First-principles data

compound & system & theory & remark & result \\
\hline
bare Cu(100) & surface Cu atom (bonded to H and 8 Cu, and to Cl of the adsorbate; 0.1 Å above the adsorbate-free surface's top heavy atom) beside reacted HCl (split into Cl (on Cu) and H (on Cu)), coverage 0.99 per nm² & r²SCAN+rVV10 & other products may be lower & d_Cu-H 1.84 Å; shortest Cu–Cu bond length 2.47 Å; Cu-Cu bond length (max) 2.60 Å; distance from surface Cu to the bonded Cl atom of the adsorbate 2.45 Å \\
clean Cu2O(111) surface & surface Cu atom (bonded to H and O, and to C of the adsorbate; 0.6 Å below the adsorbate-free surface's top heavy atom) beside reacted AlEt3 (split into C4H10Al (on Cu and O) and C2H5O (with O from the slab, with no bond to the surface)), θ = 0.81 nm⁻² & r²SCAN+rVV10 & another termination may be more stable; the surface is metastable, as it has a lower form; other products may be lower & d_Cu-H 1.80 Å; d_Cu-O 1.86 Å; distance from surface Cu to the bonded C atom of the adsorbate 2.23 Å \\